DFT results

Compound  Space group  System  Theory  Remark  Result
amorphous InGaZnO4 (cooled at 270 K/ps)  -  O atom (bonded to 2 Ga and 2 Zn; 3.86 Å from the defect) at interstitial H (charge -1; as H on metal; nearest metals Zn at 1.6 Å, Zn at 1.8 Å, In at 2.7 Å, Zn at 3.2 Å and Zn at 3.6 Å)  HSE06 on r2SCAN geometries  such values missed their lab check; a learned potential made the glass; the structure isn't a minimum in HSE06; usually not the lowest form at this charge  ¹⁷O C_Q -3.01 MHz
gaseous [Ag(OtBu)]2  -  -  ωB97M-V//PBE0-D3(BJ)  -  spin multiplicity of the ground state 1
excess Pb atom in non-crystalline Si3N4  -  in the 0 charge state, mean over the most stable site of each cell  r²SCAN  a learned potential made the glass; the guest binds to a flaw of the glass in some cells  QTAIM charge of Pb 1.23 e; total magnetic moment 0 Bohr magnetons
amorphous In-Ga-Zn oxide (In:Ga:Zn = 1:4:1)  -  O atom (neighbours Ga at 1.84 Å (which has 5 O), Ga at 2.09 Å (6 O), In at 2.20 Å (5 O), Ga at 2.25 Å (4 O); 2.43 Å from the defect) at an O vacancy (charge 0; the missing O was bonded to 3 Ga; nearest metals Ga at 1.5 Å, Ga at 1.7 Å, Ga at 2.3 Å, Ga at 3.1 Å and Zn at 3.1 Å)  r²SCAN  such values missed their lab check; a learned potential made the glass  ¹⁷O C_Q 2.61 MHz; EFG tensor asymmetry 0.20
α-cristobalite SiO2(101) with a single-silanol density of 4.9 nm⁻²  -  band of the O-H stretch of hydrogen-bonded OH bonded to Si (one mode per cell) at the reacting site before the step Hf-O-H* + SiH3(NiPr2) → Hf-O-SiH3* + HNiPr2 (earlier: HfCl4 binds at O-H and loses Cl as HCl, then H2O replaces the grafted group's Cl with OH, releasing HCl (three times)), supercell cross-section 1.6 nm²  GGA-PBEsol  not checked against measurements  per-cell infrared absorption intensity for light polarized normal to the surface 290 km/mol
the gas-phase dissociation SnCl3(OPh) → SnCl3 + OPh  -  -  ωB97M-V//ωB97X-D3(BJ)  not checked against measurements  0 K bond dissociation energy 2.32 eV
the gas-phase reaction AsH2(NCO) → AsH2 + NCO  -  -  PBE0-D3(BJ)  -  reactant As-N distance to the leaving group 1.851 Å; cumulative Wiberg-Mayer bond order of the leaving ligand to the remaining fragment 0.82; relaxed force constant of the bond that breaks 278 N/m; QTAIM charge of the leaving ligand in the reactant -0.61 e; non-ZPE-corrected dissociation energy to fragments in their unrelaxed geometries 325 kJ mol⁻¹
isolated neutral Ni–Tc atom pair  -  different orbitals for different spins, lowest state found  scalar-relativistic PBE0  unlike r2SCAN's  number of excess majority-spin electrons at a distance of 1 Å 1; number of excess majority-spin electrons at a distance of 1.3 Å 1
reaction Co(iPr-dad)2(g) + SiH4(g) → CoSi(s) + 2 CH3CH(CH3)NCCHNC(CH3)CH3(g) + 4 H2(g)  -  iPr-dad: 1,4-diisopropyl-1,4-diazabutadiene  ωB97M(2) with measured sublimation enthalpies and rev-vdW-DF2's formation energy of the solid  the same calculation in ωB97M-V missed its lab check  heat of reaction at 298 K (ΔH) 2.49 eV
hafnon (HfO4Si)  -  B_Si defect, charge +1, spin 1, about C2v symmetry, nucleus: O with 1 B at 1.55 Å and 2 Hf at 2.32 to 2.46 Å, with the most spin, mean of 2 alike  DD-PBE0 on HSE06 geometries  a lower, rearranged state exists  a_iso(¹⁷O) -27.1 MHz; b(¹⁷O) in A∥ = a + 2b -64.8 MHz; ¹⁷O quadrupole coupling constant -13.5 MHz; Voronoi atomic spin population ρ 0.858 electrons
CdPd5Se  P4/mmm, #123  relaxed using the r2SCAN functional  r2SCAN + Boltzmann transport with a constant mean free path  this method missed its lab check; a component's sign depends on the scattering that is assumed; the bands' parts of the mean Hall coefficient nearly cancel, so unequal scattering could change even its sign  initial slope dρ_H/dB of the ordinary Hall resistivity for B ∥ a at 295 K (negative if electron-like) 4.10 ×10⁻¹⁰ m³/C; low-field ordinary Hall coefficient RH at 295 K for B ∥ c -5.06 ×10⁻¹⁰ m³/C; ordinary RH at 295 K (low-field limit, directional average, negative if electron-like) 1.05 ×10⁻¹⁰ m³/C
a single Ru adatom on bare CoSi2(111), ending in a Si-Co-Si trilayer  -  -  RPBE  the same calculation in r2SCAN+rVV10 missed its lab check on metal adatoms; functionals disagree on its spin  adatom adsorption energy E_ads (gas-phase atom as zero, negative if bound) -6.158 eV
gallium dangling bond back-bonded to three nitrogen atoms near the interface of Al2O3 with the (0001) surface of Al0.25Ga0.75N  -  0.9 Å into the Al0.25Ga0.75N from interface 1, the Ga face, (0001), of Al0.25Ga0.75N against Al2O3, total charge 0, reaction: Ga• + HF → Ga-F + H  r²SCAN  one path at one site in one model; the released atom ends up bonded, not free; the reactants have a lower arrangement; not checked against measurements  forward reaction barrier 0.76 eV; ΔE = E_final − E_initial 0.14 eV
gas-phase dissociative electron attachment e⁻ + n-C3F7OCH3 → CH3OCF2CFCF3 + F⁻  -  parent molecule: heptafluoropropyl methyl ether  B2GP-PLYP-D3(BJ)//ωB97X-D3(BJ)  not checked against measurements  thermochemical onset at 0 K 1.54 eV
isolated neutral H–Rb atom pair  -  different orbitals for different spins, lowest state found  scalar-relativistic r2SCAN  spin-contaminated, so the true ground state's may differ  number of excess majority-spin electrons at a distance of 1 Å 0.00
gas-phase dissociative ionization e⁻ + BCl2(NMe2) → BCl2⁺ + NMe2 + 2 e⁻  -  -  ωB97M-V//ωB97X-D3(BJ)  not checked against measurements  thermochemical onset at 0 K 12.63 eV